First-principles data

Formula	Symmetry	Case	Method	Net moment [μB/atom]
VCrO2Cl2	Pmm2	sheet, 2 layers	LDA+U	0.83
HfVO₄	I-4m2, no. 119	-	rSCAN	0.17